Computed values

| Crystal | Symmetry | Functional | Largest shear thickness coupling k2 [%] | Largest clamped film e31f [C/m²] | Largest harvesting figure [GPa] |
|---|---|---|---|---|---|
| BiScO3 (bismuth scandate) | R3m, #160 | r2SCAN meta-GGA | 41.2 | 1.83 | 17.6 |